{"compound": "Pd3AgCu2Au2In4", "space_group": "P3m1", "method": "r2SCAN", "N(E) within ~0.4 eV of EF [states/eV per atom]": 0.307}
{"compound": "Ti5TaAl6", "space_group": "Cmmm", "system": "neutral Ti vacancy (next to 8 Al and 4 Ti), 36-atom cell", "method": "HISS", "N(E) within ~0.4 eV of EF [states/eV per atom]": 0.461}
{"compound": "WTiMo2S8", "space_group": "Imm2", "system": "neutral Ti antisite on the Mo site, 24-atom host supercell", "method": "GFN1-xTB (tight binding)", "remark": "doubtful: it relaxed to a cell whose proportions differ from the given one's by over 8%", "N(E) within ~0.4 eV of EF [states/eV per atom]": 0.632}
{"compound": "YAuAgAl", "space_group": "F-43m", "method": "MGGAC", "N(E) within ~0.4 eV of EF [states/eV per atom]": 0.345}